With QSGW, we obtain for Na3MoO4Cl [P4/nmm] (on the r2SCAN structure) a calculated least direct gap of 8.82 eV.

With HSE06+D3, we obtain for tetragonal SrWO4 a calculated least direct gap of 6.17 eV.

Calculations on orthorhombic ZnSb [Pbca] (on the r2SCAN structure) with r2SCANh yield a calculated least direct gap of 1.04 eV.

Calculations on Cs2CuNbSe4 [Fddd] (on the r2SCAN+rVV10 structure) with LC-ωPBE yield a calculated least direct gap of 7.56 eV.